Simulation summary

1. HgAgNa2F7 [Imma, #74]: HSE06 calculated minimum direct band gap 2.33 eV, volumetric mass density 4.94 g/cc
2. NiCaAs [P6_3/mmc, #194]: r2SCAN shear modulus G 41 GPa, modulus of elasticity in tension 106 GPa
3. cobalt oxyhydroxide [Pnnm, #58]: PBEsol, harmonic PBEsol frequency of the lowest zone-center optical mode (imaginary given as negative) -152 cm^-1, highest Γ-point phonon frequency without LO-TO splitting (PBEsol) 1485 cm^-1, lowest phonon frequency at cell-doubling q-points (PBEsol, negative if imaginary) 57 cm^-1, GGA-PBEsol frequency of the leading phonon instability (negative, 0 if absent) -152 cm^-1, upper edge of the PBEsol phonon spectrum 1502 cm^-1
4. ThNa2S3 [C2/m, #12]: HSEsol calculated band gap 3.73 eV
5. Zn2SiS4 [I-42m, #121]: r2SCAN mean atomic volume 20.7 Å3/atom
6. hexagonal cobalt(II) oxide: r2SCAN+U B0 144 GPa [expt.: CoO (cubic, Fm-3m): bulk modulus = 185 GPa (polycrystal, 293 K)]
7. CuBaO [I4/mmm, #139]: PBE mean atomic volume 20.7 Å3/atom
8. Tm6O7Se2 [P-3m1, #164]: r2SCAN formation enthalpy -3.62 eV atom⁻¹
9. Be2CaAsP [P3m1, #156]: AFQMC on cohesion (against r2SCAN) AFQMC correction to E_coh -0.12 eV atom⁻¹
10. TaFe3O6 [P1, #1], start: HSE06: DFT (HSE06) HSE06 band gap before the G0W0 quasiparticle correction 1.70 eV
11. sodium manganese dioxide [Cmcm, #63]: r2SCAN+rVV10 B0 63 GPa
12. HfMoO4(TeO3) [P3m1], compare: mixture: PBEsol against the same mixture energy above the competing phase assemblage at the GGA-PBEsol level 77 meV atom⁻¹
13. SnSrRb2Te4 [I-42m, #121]: r2SCAN optical dielectric constant calculated with r2SCAN 5.81
14. HfEu2O5 [Cc, #9]: r2SCAN highest magnetic moment on any atom 5.96 μB, volume magnetization μ0M 1.23 T, magnetic energy difference ΔE = E_other − EFM (lowest-energy other order) 3 meV per magnetic atom
15. KIr(PO4)2 [C2/m]: r2SCAN highest magnetic moment on any atom 0.71 μB, volume magnetization μ0M 0.00 T, magnetic energy difference ΔE = E_other − EFM (lowest-energy other order) -70 meV per magnetic atom
16. rubidium lithium molybdate [P2_13, #198]: an optimally tuned hybrid (PBE-based, with a spin-orbit correction) calculated lowest direct band gap minus fundamental band gap from the optimally tuned hybrid 0.01 eV
17. HgAu2Cs2 [P-4m2, #115]: PBE net magnetic moment μ 0.00 Bohr magnetons per atom
18. Au2CsF7 [C2/c, #15]: r2SCAN formation enthalpy -1.64 eV atom⁻¹
19. RbBr5 [P4bm, #100]: HSE06 calculated minimum direct band gap 2.06 eV
20. Mg2Ti2NbN5 [I41/a]: r2SCAN formation enthalpy -1.50 eV atom⁻¹
21. CdPb2F6 [P-3m1, #164]: PBE0 net magnetic moment μ 0.00 Bohr magnetons per atom
22. ZrZnSr2O5 [Ima2, #46]: r2SCAN net magnetic moment μ 0.00 Bohr magnetons per atom
23. Ni3CoGe3Sb [Pm, #6]: r2SCAN B0 122 GPa
24. K2PdP2 [Cmcm]: r2SCAN+rVV10 volumetric mass density 3.10 g/cc, atomization energy per atom 3.09 eV atom⁻¹, N(EF) 0.378 per eV per atom [expt.: density = 3.142 g/cm³ (K2PdAs2 type, X-ray)]